Simulation summary

r2SCAN meta-GGA gives MgLiPS$_4$ in #82 an effective mass of conduction electrons within the a–b plane of 1.2 m_0 and a m$_e$*[001] of 0.64 m_0.

r2SCAN+rVV10 gives gamma-Sr$_2$GeSe$_4$ a m$_e$*[001] of 0.40 m_0, an electron effective mass along the a axis of 0.46 m_0 and an electron m* (∥ b) of 0.61 m_0.

r2SCAN+rVV10 gives scandium thiophosphate in #2 an electron mass 25° off the a-axis of 0.81 m_0, an electron effective mass m* along a direction tilted 25° from the reciprocal axis b* of 1.0 m_0 and an electron m* at 17° relative to the a–b plane normal of 5.1 m_0.

r2SCAN meta-GGA gives Na2CeMgS4 in P2/m an electron m* (∥ b) of 11 m_0.

r2SCAN meta-GGA gives TiGa$_2$MgO$_6$ in #146 an effective mass of conduction electrons within the a–b plane of 3.3 m_0 and a m$_e$*[001] of 16 m_0.

r2SCAN+rVV10 predicts that Hg$_3$Cs$_2$S$_4$ in #72 has a m$_e$*[001] of 0.28 m_0, an electron effective mass along the a axis of 0.32 m_0 and an electron m* (∥ b) of 0.41 m_0.

r2SCAN+rVV10 gives SbNS in #14 an electron m* (∥ b) of 0.33 m_0 and a m$_e$*[001] of 0.78 m_0.

r2SCAN+rVV10 predicts that InScTl$_2$Br$_6$ in #148 has an effective mass of conduction electrons within the a–b plane of 1.2 m_0 and a m$_e$*[001] of 0.79 m_0.

r2SCAN+rVV10 gives NaInI$_4$O$_{12}$ in #14 an electron m* (∥ b) of 1.6 m_0, an electron effective mass at 6° from [101] of 1.9 m_0 and an electron mass 21° off the a-axis of 6.2 m_0.

r2SCAN+rVV10 predicts that InScSe$_3$ in #36 has a m$_e$*[001] of 0.25 m_0 and an electron effective mass along the a axis of 0.51 m_0.

r2SCAN meta-GGA predicts that HoTbPm$_2$N$_4$ in #10 has an electron m* (∥ b) of 0.15 m_0, an electron effective mass at 10° from [10−1] of 0.16 m_0 and an electron effective mass at 10° from [101] of 0.17 m_0.

r2SCAN+rVV10 predicts that GeAsSe in #12 has an electron m* (∥ b) of 0.32 m_0, an electron m* at 19° relative to the a–b plane normal of 0.35 m_0 and an electron mass 19° off the a-axis of 1.3 m_0.